Q: What does PBEsol ΔSCF on r²SCAN+rVV10 geometries give for a surface Zr atom (bonded to 6 O, and to S of the adsorbate; 1.3 Å below the adsorbate-free surface's top heavy atom) beside reacted BuSH (split into C4H9S (on Zr) and H (on O)) on clean (-111)-oriented monoclinic ZrO2 surface (θ = 0.75 nm⁻²) (remark: its lab check passed, but had no case like this; its calibration, in a metal, may not carry over; other products may be lower; less sure for a transition metal in a compound)?
A: The Zr 3d5/2 BE (vs. E_vac of the adsorbate-free surface, one-point calibration to experiment) is 186.19 eV.